DFT results

| compound | space group | case | theory | result |
|---|---|---|---|---|
| C$_2$PSeTi$_4$ | P$\bar{6}$m2 | - | PBEsol | formation energy per atom -1.15 eV/atom |
| IrRu$_2$ | I4/mmm | in the unit cell of IrPt$_2$ | PBEsol | ρλ figure of merit for basal-plane transport 4.327 10⁻¹⁶ Ω m²; ρλ product along [001] 5.863 10⁻¹⁶ Ω m² |